Formula; Symmetry; Theory; Result
Co5B16; Pmma; r2SCAN meta-GGA; "average Bader charge of Co 0.36 e; average Bader charge of B -0.11 e"
HfNiGe; Pnma; r2SCAN meta-GGA; "average Bader charge of Hf 1.59 e; average Bader charge of Ni -0.50 e; average Bader charge of Ge -1.09 e"
NaCd2ScCl8; P2/m; r2SCAN+rVV10; "average Bader charge of Na 0.88 e; average Bader charge of Cd 1.25 e; average Bader charge of Sc 2.03 e; average Bader charge of Cl -0.68 e"
UAu2Si2; P4/nmm; r2SCAN meta-GGA; "average Bader charge of U 1.66 e; average Bader charge of Au -1.28 e; average Bader charge of Si 0.45 e"
C16H12O5Zn; P2/c; r2SCAN+rVV10; "average Bader charge of Zn 1.44 e; average Bader charge of H 0.16 e; average Bader charge of C 0.19 e; average Bader charge of O -1.27 e"
CaScPt2Ga2; P-3m1; r2SCAN meta-GGA; "average Bader charge of Ca 1.45 e; average Bader charge of Sc 1.65 e; average Bader charge of Pt -1.66 e; average Bader charge of Ga 0.11 e"
Rb2NpTaS6; R-3m; r2SCAN+rVV10; "average Bader charge of Rb 0.85 e; average Bader charge of Np 1.98 e; average Bader charge of Ta 2.20 e; average Bader charge of S -0.98 e"
ReCO4N3H6; P-1; r2SCAN+rVV10; "average Bader charge of Re 2.93 e; average Bader charge of C 1.86 e; average Bader charge of O -0.95 e; average Bader charge of N -1.31 e; average Bader charge of H 0.49 e"